DFT results

Within RPBE, Co diffusion along the Σ13 (431)[-111] symmetric tilt grain boundary in fcc Cu (remark: the same calculation in r2SCAN missed its lab check) is found to have an energy barrier for migration along [-111] of the pair formed by Co on a Cu site and a Cu vacancy of 1.09 eV and an energy barrier for migration along [2-57] of the pair formed by Co on a Cu site and a Cu vacancy of 1.09 eV.